Simulation summary

a-Si₃N₄ with 4.3 NH₂ sites/nm² and 4.3 NH sites/nm², band of the Si-N stretch of NH2 bonded to Si (mixed with the wag of NH2 bonded to Si; the lower in wavenumber of 2 such; one mode per cell) at the reacting site before the step N-H* + SiMe3(NMe2) → N-SiMe3* + HNMe2, 1.2 nm² cell
functional: rev-vdW-DF2
remark: one small patch, and a learned potential made the glass
mean length of the stretching bonds: 1.751 Å

amorphous SiO2 with 4.1 OH per nm², band of the C-H stretch of CH bonded to two C and Hf (5 modes per cell) at the reacting site before the step O-H* + (O)2Hf(C5H5)(NMe2)* → (O)3Hf(C5H5)* + HNMe2 (earlier: HfCp(NMe2)3 binds at O-H and loses NMe2 as HNMe2, then the grafted group loses NMe2 as HNMe2 to another O-H), 1.5 nm² cell
functional: r2SCAN+rVV10
remark: one small patch, and a learned potential made the glass
mean length of the stretching bonds: 1.082 Å
Cartesian force constant between the bond's two atoms (along the bond): 33.6 eV/Å²